compound & symmetry & system & method & remark & result \\
\hline
Sc–O cleavage reaction Sc(OH)$_{2}$(H$_{2}$O)–OSi(OH)$_{3}$ + H$_{2}$O$_{2}$ in water (scandium silicate cluster model, O–O bond unbroken) & - & microsolvated by 3 extra waters, 1 mol/L etchant, metal binds the entering ligand first & ωB97M-V/C-PCM//B3LYP-D4 & this method missed its lab check; includes the metal's uptake of water; the metal may hold too few waters; forms with a further bridge, which can be much lower, were left out & third-intermediate free energy relative to infinitely separated reactants (non-water ligand added to the metal, bond still intact, T = 25 °C) -31.1 kJ/mol; G$_{rel}$ of the 4th TS (Sc–O bond-breaking step, 25 °C, separated reactants as reference) -22.3 kJ/mol; G$_{rel}$ of the product complex (25 °C, reference: infinitely separated reactants) -43.5 kJ/mol \\
baddeleyite-type hafnium(IV) oxide & - & C on the O site next to Nb on the Hf site, O site (3 × Hf, 2.04–2.14 Å), q = +3 & DFT-r2SCAN & such values missed their lab check & initial-state O 1s core-level binding energy shift relative to the pristine crystal for an atom 1.5 Å from the defect center 2.48 eV; initial-state O 1s core-level binding energy shift relative to the pristine crystal for an atom 1.6 Å from the defect center 2.47 eV; initial-state O 1s core-level binding energy shift relative to the pristine crystal for an atom 2.3 Å from the defect center 1.37 eV; initial-state O 1s core-level binding energy shift relative to the pristine crystal for an atom 2.4 Å from the defect center 1.27 eV; initial-state O 1s core-level binding energy shift relative to the pristine crystal for an atom 2.6 Å from the defect center 1.25 eV; initial-state O 1s core-level binding energy shift relative to the pristine crystal for an atom 2.8 Å from the defect center 1.03 eV \\
amorphous InGaZnO4 of low density (5.53 g/cm³) & - & Ga atom (bonded to 4 O; 2.45 Å from the defect) at two interstitial H from a split H2 (charge 0; as one H on metal and a hydroxyl; the metals nearest to either H are Zn at 1.7 Å, Zn at 1.7 Å, Zn at 2.3 Å, Ga at 2.4 Å and Ga at 2.6 Å) & DFT-r2SCAN & such values missed their lab check; a learned potential made the glass & gallium-71 quadrupolar coupling C_Q -11.0 MHz; electric field gradient asymmetry parameter 0.88 \\
4H-carborundum & - & Nb on the Si site, 4H polytype, charge 0, spin 1/2, on the quasi-cubic site of Si, about C1 symmetry, nucleus: C with 3 Si at 1.86 to 1.87 Å and 1 Nb at 2.12 Å, 2.12 Å from the atom with the most spin & DFT-HSE06 & not fully relaxed & isotropic ¹³C hyperfine coupling constant -14.7 MHz; ¹³C anisotropic hyperfine parameter b (A∥ = a + 2b) 1.23 MHz; site spin magnetisation (Voronoi-cell integration) 0.028 electrons; atomic s spin population ρ$_{s}$ (PAW sphere) -0.002 electrons; l = 1 component of the spin population in the atom's PAW sphere -0.006 electrons \\
bixbyite diindium trioxide & Ia$\bar{3}$ & As on the O site, overall spin moment 0 μB when the defect charge is +3, 1 μB when it is +2, metastable arrangement when it is +3 & DFT-r2SCAN & it has rearranged away from the named sites; a lower electronic state was found; one charge is never the lowest (negative U); one vibration describes it poorly; from an extrapolated curve; such barriers missed their lab check, and real ones can be far lower & classical electron-capture energy barrier from the crossing of the configuration-coordinate curves, initial charge +3 0.46 eV; Marcus activation energy for electron capture by the defect in charge state +3 0.22 eV \\
Zn_4 on clean β-Si$_{3}$N$_{4}$(0001) & - & lowest-energy geometry found, no chemical reaction with the support & DFT-PBEsol & the same calculation in r2SCAN+rVV10 missed its lab check; the surface is metastable, as it has a lower form & formation energy per atom with respect to bulk metal -0.33 eV; per-atom atomisation energy of the adsorbed cluster into gas-phase atoms, leaving the clean slab 1.91 eV; E_2 + E_2 − E$_{N}$ (adsorbed clusters, N the total number of atoms) 1.24 eV \\
W2N & I41/amd & Mn migration by the interstitial mechanism & DFT-r2SCAN & not checked against measurements; the host's order may not be its lowest; the ideal crystal is unstable in this method & migration energy for three-dimensional diffusion 1.22 eV; highest saddle-point energy along the Mn diffusion path relative to bulk Mn 6.20 eV \\
fourth transition state in the aqueous oxidation of the Ge-Si bond of Ge(SiH3)2(OH)-SiH3 (a cluster model of SiGe) by H2O2 & - & 3 further explicit waters, etchant at 1 mol/L, multistep oxidation; at this point: Ge-O forms and O-O breaks & ωB97M-V/SMD//B3LYP-D4 & - & intrinsic atomic orbital partial charge on the central germanium atom -0.04 e; charge of the departing Si atom in the intrinsic atomic orbital basis 1.02 e; Wiberg bond index of the forming Ge–O bond 0.13 \\
clean GaP(110) surface & - & etch step CH3Cl(g) → CH3 (on 1 P) + Cl (on 1 Ga) (CH3Cl breaking its C-Cl bond), in-plane supercell area: 1.25 nm2 & r2SCAN+rVV10 & - & change in zero-point energy from the adsorbed state to the transition state -0.03 eV; ZPE correction to E$_{TS}$ (referenced to separated reactants) 0.01 eV; ΔZPE of adsorption before reaction 0.04 eV; difference in zero-point vibrational energy between the product and the separated reactants 0.03 eV \\
α-cristobalite SiO2(101) with 4.9 single silanols per nm² & - & band of the N-C stretch of CH2 bonded to C and N (mixed with the C-C stretch of CH3 bonded to C; the lower in wavenumber of 2 such; one mode per cell) at the reacting site after the step O-H* + Hf(NEtMe)4 → O-Hf(NEtMe)3* + HNEtMe, 1.6 nm² cell & r2SCAN+rVV10 & such values missed their lab check in r2SCAN+rVV10; the product may have lower forms & harmonic vibrational frequency 866 cm-1 \\
Mo(110), with half a layer of O in threefold hollows (2×1) & - & Hf atom (in C13H17HfO; bonded to O and 10 C, and to O of the surface) of reacted Hf(MeCp)2Me(OMe) (split into C13H17HfO (on Mo and O) and CH3 (on Mo)), coverage 0.55 per nm² & PBEsol ΔSCF on r2SCAN+rVV10 geometries & its lab check passed, but had no case like this; its calibration, in a metal, may not carry over; other products may be lower; less sure for a transition metal in a compound & Hf 4f7/2 core-level binding energy relative to E$_{F}$ (calibrated against one experimental peak) 15.92 eV \\
As_Si at the coincidence interface of Pnma NiSi(010) with a graphene bilayer & - & substitution at the most open Si site, coverage one solute per 1.13 nm², 4:21 surface-cell coincidence, twist 12.6°, graphene strained 2.4%/1% & r2SCAN+rVV10 & not checked against measurements; an idealized interface, with no sites tried inside the graphene & solute binding energy relative to a substitutional site in bulk NiSi, negative if bound -1.29 eV \\
YAG (yttrium aluminium garnet) & Ia$\bar{3}$d & Ag on the Y site & DD-RSH-CAM & - & shortest Ag–O bond length, q = +2 2.10 Å; off-center displacement of Ag (charge state +2) 0.41 Å; shortest Ag–O bond length, q = +1 2.15 Å; off-center displacement of Ag (charge state +1) 0.28 Å; shortest Ag–O bond length, q = 0 2.11 Å; off-center displacement of Ag (charge state 0) 0.32 Å \\
amorphous In-Ga-Zn oxide (In:Ga:Zn = 1:3:2) & - & O atom (bonded to 2 Ga and 2 Zn; 3.40 Å from the defect) at an O vacancy holding two H (charge +2; as one H on metal and a hydroxyl; the missing O was bonded to 2 Ga and 2 Zn; nearest metals Zn at 1.5 Å, Ga at 1.9 Å, Zn at 2.2 Å, Ga at 2.3 Å and Ga at 3.3 Å) & HSE06 on r2SCAN geometries & such values missed their lab check; a learned potential made the glass & ¹⁷O NMR quadrupolar coupling parameter C_Q 2.37 MHz \\
elemental ruthenium & P6$_{3}$/mmc & Nb randomly substituted for Ru, defect-to-lattice-site ratio 12.0:100 & DFT-PBEsol & - & closest Nb···Nb contact 2.72 Å; minimum interatomic distance r$_{min}$ for Nb-Ru pairs 2.57 Å; closest Ru···Ru contact 2.57 Å \\
clean monoclinic ZrO$_{2}$($\bar{1}$11) slab & - & Cl atom (in ClOS; bonded to S, and to Zr of the surface) of reacted SOCl2 (split into ClOS (on O and Zr) and Cl (on Zr)), adsorption density 0.75 nm⁻² & HSE06 ΔSCF on r2SCAN+rVV10 geometries & not checked against measurements; other products may be lower & Cl 2p3/2 binding energy shift relative to Cl bonded to S in gas-phase SOCl$_{2}$ -2.43 eV \\